- the reaction Zr(N(CH3)2)3(Cp)* + H* → Zr(N(CH3)2)3* + CpH* on Al-terminated D023-ZrAl3(110): rev-vdW-DF2 (remark: a lower path, on which other bonds change too, may exist) length of the breaking Zr-C bond in the transition state 2.44 Å, TS C···H distance (bond formation) 1.44 Å, absolute value of the transition-state imaginary frequency, frozen slab 968 cm-1, net Bader charge of the adsorbate at the transition state -1.28 e, zero-point energy contribution to the forward activation barrier -0.02 eV